Calculated properties

When Ba2LuBiO6 in Fm-3m is calculated with BEEF-vdW, the energy difference ΔE with respect to the R-3 phase is 6.89 meV per atom.
When Sr3Bi2 in R-3c is calculated with hybrid DFT (HSE06) (remark: doubtful: it includes the strain energy of another functional's geometry), the energy difference ΔE with respect to the R-3 phase is 78.99 meV per atom.
We ran WC on RbGeCl3 in Cmcm (remark: doubtful: it includes the strain energy of another functional's geometry) and found that its energy difference ΔE with respect to the R-3 phase is -26.19 meV per atom.